Calculated properties

OsGe (space group P213) by DFT-PBEsol → formation energy 0.1 eV/atom
CaF2 (calcium fluoride) (space group No. 136) by DFT (LDA) → formation energy -4.1 eV/atom [experiment: CaF2 (fluorite, Fm-3m): formation enthalpy = -1215 kJ/mol (298 K)]